Calculated properties

Mg6CrO8 (Fm-3m) | r2SCAN+U | slope of E_g versus pressure -2.7 meV/GPa | theoretical hydrostatic deformation potential of the gap (dE_g/dlnV) 0.42 eV | theoretical logarithmic volume derivative of the minimum direct bandgap 0.14 eV | d ln M/d ln V 0.15 | bulk modulus −V(∂P/∂V) 151 GPa
monoclinic Y2Cu2In3 (C2/m) | DFT (r2SCAN) | interband contribution to ε_2 at 3 eV 11 | interband contribution to ε_2 at 5 eV 7.5
orthorhombic AuScTe2 (Amm2) | r2SCAN+rVV10 | plasma energy ħω_p 4.90 eV | RMS Fermi velocity 11.3 ×10⁵ m/s | electrical resistivity times electron MFP 23.3 ×10⁻¹⁶ Ω m² | minimum unscreened plasma frequency 0.40 eV | ω_p,max 6.14 eV | ρ × λ (best axis) 14.7 ×10⁻¹⁶ Ω m²
Cs2LiTiSb2 (Ibam) | r2SCAN+rVV10 shifted to the HSE06 gap | n (E ∥ a, λ = 589 nm) 3.14 | refractive index along the b axis at 589 nm 2.91 | refractive index along the c axis at 589 nm 4.04
anilite (Cu7S4) | DFT (r2SCAN) | interband contribution to ε_2 at 3 eV 9.8 | interband contribution to ε_2 at 5 eV 7.3
orthorhombic Sc2Pd (Pnma) | DFT (r2SCAN) | plasma energy ħω_p 2.19 eV | RMS Fermi velocity 1.89 ×10⁵ m/s | electrical resistivity times electron MFP 20.5 ×10⁻¹⁶ Ω m² | minimum unscreened plasma frequency 1.60 eV | ω_p,max 2.71 eV | ρ × λ (best axis) 14.2 ×10⁻¹⁶ Ω m²
cubic RhPdCuGe (F-43m) | DFT (r2SCAN) | plasma energy ħω_p 5.80 eV | RMS Fermi velocity 5.16 ×10⁵ m/s | electrical resistivity times electron MFP 9.58 ×10⁻¹⁶ Ω m²
triclinic Pd4Ag7Au (P-1) | DFT (r2SCAN) | average Bader volume per Pd atom 16.7 Å³ | average Bader volume per Ag atom 15.9 Å³ | average Bader volume per Au atom 18.8 Å³
rhombohedral ordered Cd0.2Zn0.8Se (R3m) | DFT (r2SCAN) | slope of E_g versus pressure 45.2 meV/GPa | theoretical hydrostatic deformation potential of the gap (dE_g/dlnV) -2.77 eV | theoretical logarithmic volume derivative of the minimum direct bandgap -2.77 eV | bulk modulus −V(∂P/∂V) 61.4 GPa
α-ZnC2O4·2H2O | r2SCAN+rVV10 | Zn 3d PDOS per atom integrated over occupied states 10 | mean energy of the filled zinc 3d states measured from the valence band edge -3.82 eV | H 1s PDOS per atom integrated over occupied states 0.4 | mean energy of the filled hydrogen 1s states measured from the valence band edge -7.21 eV | C 2p PDOS per atom integrated over occupied states 1.9 | mean energy of the filled carbon 2p states measured from the valence band edge -6.56 eV
monoclinic KZn2Cl5 (P21/m) | r2SCAN+rVV10 | K 3p PDOS per atom integrated over occupied states 6.0 | mean energy of the filled potassium 3p states measured from the valence band edge -11.31 eV | Zn 3d PDOS per atom integrated over occupied states 10 | mean energy of the filled zinc 3d states measured from the valence band edge -4.94 eV | Cl 3p PDOS per atom integrated over occupied states 5.7 | mean energy of the filled chlorine 3p states measured from the valence band edge -1.42 eV
hexagonal Y3AlN2 (P63/mmc) | DFT (r2SCAN) | elastic modulus c11 211 GPa | elastic modulus c12 63.5 GPa | elastic modulus c13 56.2 GPa | elastic modulus c33 211 GPa | elastic modulus c44 71.7 GPa
rhombohedral BaCaPBr (R3m) | r2SCAN+rVV10 | m_e* (DOS) 1.2 m_0 | effective density of states for electrons at T = 300 K 3.2e+19 per cm³ | energy separation between the two lowest conduction bands 1.96 eV | hole effective mass 3.7 m_0 | hole DOS effective mass 6.6 m_0 | effective density of states in the valence band at 300 K 4.3e+20 per cm³
orthorhombic Tl3WBr8 (Cmc21) | r2SCAN+U+rVV10 | absolute local spin moment on W including SOC 1.25 μ_B | total spin mag. moment incl. SO coupling 0.97 μB per formula unit
triclinic C4H9NaO7 (P-1) | r2SCAN+rVV10 | modulus of rigidity 7.6 GPa | modulus of elasticity 20.5 GPa | transverse contraction ratio 0.35 | ρ_calc 1.68 g/cm³ | bulk modulus −V(∂P/∂V) 19.3 GPa | universal anisotropy index A^U 3.4
orthorhombic SrIn2S4 (Cccm) | r2SCAN+rVV10 shifted to the HSE06 gap | refractive index extrapolated to infinite wavelength 2.31 | optical dielectric constant 5.32 | refractive index at 589 nm 2.42 | zero-frequency electronic birefringence Δn(0) 0.183 | 589 nm birefringence 0.212 | Abbe number 15